Calculated properties

Formula; Method; d_min(Ta–N), adsorbate Ta to surface N [Å]; Shortest bond between an Ta atom of the adsorbate and an Ta atom of the surface [Å]; d_min(O–Ta), adsorbate O to surface Ta [Å]; d_min(N–Ta), adsorbate N to surface Ta [Å]; max. Ta-O bond length (adsorbate) [Å]; max. C-O bond length (adsorbate) [Å]
Ta(CH3OH)(CH3O)3(NH) adsorbed on N-terminated ε-TaN(10-11); rev-vdW-DF2; 2.08; 2.96; 2.11; 2.12; 2.20; 1.44